DFT results

PBEsol on r2SCAN+rVV10 geometries predicts that the rutile modification of TiO2 (epitaxial (111) film, -0.5% misfit strain, C2/m phase, ideal rutile frame with a ≤ b) (remark: this method missed its lab check) has an ε_∞ along a of 7.43, an optical dielectric constant along the b axis of 7.43 and a c-axis electronic dielectric constant of 8.82.